1. monoclinic scandium bismuth sulfide (ScBiS$_2$) (C2/c, no. 15): GGA-PBEsol mean density of states in a window of roughly ±0.2 eV centred on E$_F$ 0.134 states/eV per atom
2. trigonal Hf$_3$GeSn$_2$ (P3m1, no. 156), fixed Pb$_3$GeSn$_2$ cell: HSE06 hybrid DFT (remark: doubtful: a control may not isolate what it is meant to, or may not be quite as described) mean density of states in a window of roughly ±0.2 eV centred on E$_F$ 0.554 states/eV per atom
3. ZrW2Si2 (P4/mbm), on the lattice of ZrTa2Si2: BEEF-vdW mean density of states in a window of roughly ±0.2 eV centred on E$_F$ 0.661 states/eV per atom
4. trigonal NbWSiC$_3$ (P3m1, no. 156), (10$\bar{1}$0) biaxial strain, ε = -0.8%: DFT-LDA mean density of states in a window of roughly ±0.2 eV centred on E$_F$ 0.440 states/eV per atom, strain energy 2.206 meV atom⁻¹, mean in-plane stress σ$_∥$ (positive = tensile) -3.674 GPa